Simulation summary

TlZr2AsSe2 (R-3m)
functional: r²SCAN+rVV10
net magnetic moment μ: 0.0 μ_B/atom

O48PdSi22Sn (No. 12)
functional: r²SCAN0
mass per unit volume: 4.71 g/cm3
formation energy with respect to competing phases: 162 meV atom⁻¹